Calculated properties

WPd₃, (100) surface slab, approximately 9 Å in thickness, {0001}-oriented in the parent hexagonal frame, platinum in place of the outermost palladium
functional: r²SCAN
density of electronic states g(E) within roughly 0.2 eV on either side of the Fermi level: 0.630 states/eV per atom

LaRhAl₂, (001) surface slab, approximately 11 Å thick, indexed in the ordered unit cell, with Ga on the outermost Al sites
functional: GGA-PBEsol
density of electronic states g(E) within roughly 0.2 eV on either side of the Fermi level: 0.672 states/eV per atom

TiVSn (No. 139)
functional: SCAN+rVV10
density of electronic states g(E) within roughly 0.2 eV on either side of the Fermi level: 0.634 states/eV per atom

SrPd₂P₄ (No. 139), (100) slab, 6.9 Å thick film
functional: GGA-PBEsol
density of electronic states g(E) within roughly 0.2 eV on either side of the Fermi level: 0.184 states/eV per atom

HfZr₃NbN₅ (No. 107), (110) slab, 6.8 Å thick film
functional: GGA-PBEsol
remark: doubtful: the cells may differ in a second way, such as a distortion that only some of them made, so their differences needn't come from the stated change
density of electronic states g(E) within roughly 0.2 eV on either side of the Fermi level: 0.362 states/eV per atom

ZrAg₄ (No. 87), (110) slab, 18.5 Å thick film
functional: HSE
density of electronic states g(E) within roughly 0.2 eV on either side of the Fermi level: 0.263 states/eV per atom

W5Ir4Ni (P4/mmm), (110) surface, 7.7 Å film
functional: BEEF-vdW
density of electronic states g(E) within roughly 0.2 eV on either side of the Fermi level: 0.873 states/eV per atom

Fe₅AlSi₄ (No. 123)
functional: HSE12s
density of electronic states g(E) within roughly 0.2 eV on either side of the Fermi level: 0.129 states/eV per atom

Ni₄Cu (No. 87), (110) slab, 11.7 Å thick film
functional: BEEF-vdW
density of electronic states g(E) within roughly 0.2 eV on either side of the Fermi level: 1.483 states/eV per atom
spin polarization near the Fermi level: -77.15 %
largest atomic spin magnetic moment: 0.687 Bohr magnetons

MgYAl₄ (No. 164), (101̄0) slab, 9.5 Å thick film
functional: HSE
density of electronic states g(E) within roughly 0.2 eV on either side of the Fermi level: 0.443 states/eV per atom

PtPd6Au2 (C2/m), (100) surface, 8.3 Å film
functional: GGA-PBEsol
density of electronic states g(E) within roughly 0.2 eV on either side of the Fermi level: 1.706 states/eV per atom

AuAg6Zn2, (110) film, about 11 Å thick (on the ordered crystal's own axes), with In for the outermost Ag
functional: GGA-PBEsol
density of electronic states g(E) within roughly 0.2 eV on either side of the Fermi level: 0.327 states/eV per atom

MgNi2In4 (R-3m), (11-20) surface, 10.7 Å film
functional: HSE
density of electronic states g(E) within roughly 0.2 eV on either side of the Fermi level: 0.374 states/eV per atom

Y₂IrGe (No. 11), (010) slab, 8.2 Å thick film
functional: optB88-vdW
density of electronic states g(E) within roughly 0.2 eV on either side of the Fermi level: 0.815 states/eV per atom

Rh₃Pt (No. 194)
functional: HSE
density of electronic states g(E) within roughly 0.2 eV on either side of the Fermi level: 1.470 states/eV per atom

BaIrPtGa₂ (No. 129), (100) slab, 8.7 Å thick film
functional: GGA-PBEsol
density of electronic states g(E) within roughly 0.2 eV on either side of the Fermi level: 0.467 states/eV per atom